Computed values

In-Ga-Zn oxide (amorphous, 5:1:6 metal atomic ratio), O atom (neighbours Ga at 1.86 Å (which has 4 O), Zn at 2.01 Å (4 O), Zn at 2.04 Å (4 O), In at 2.23 Å (4 O); 3.32 Å from the defect) at an O vacancy with one H 3.3 Å away (charge -1; as H on metal; the missing O was bonded to 2 In and 2 Zn; the metals nearest to the vacant site are In at 1.6 Å, Zn at 1.8 Å, Zn at 2.0 Å, Zn at 2.3 Å and Zn at 3.6 Å) by LAK ΔSCF on r²SCAN geometries (remark: not checked against measurements; a learned potential made the glass; it may ionize in a larger cell; metals trap two of the electrons, and in HSE06 such forms are almost never as stable as charge +1; without the cell's charged background, about 0.2 eV higher per unit of positive charge) → O 1s core-level binding energy shift relative to the O average in the defect-free film 0.28 eV
In-Ga-Zn oxide (amorphous, 3:2:1 metal atomic ratio), O atom (of a hydroxyl; neighbours Ga at 1.93 Å (which has 5 O), In at 2.23 Å (6 O); H at 0.987 Å; 0.99 Å from the defect) at interstitial H (charge +1; as a hydroxyl; nearest metals Ga at 2.4 Å, In at 2.6 Å, Ga at 2.7 Å, Ga at 3.1 Å and Ga at 3.2 Å) by LAK ΔSCF on r²SCAN geometries (remark: a learned potential made the glass; includes a lasting rearrangement of the glass; without the cell's charged background, about 0.2 eV higher per unit of positive charge) → O 1s core-level binding energy shift relative to the O average in the defect-free film 1.47 eV